DFT results

A 2D form of TeSe2 was studied in DFT (PBEsol), where its ionization potential equals 5.3 eV.

a CsZnAs(010) slab [C2/m, #12] (6.3 Å film) was studied in r2SCAN+SOC, where its ionization potential equals 3.6 eV.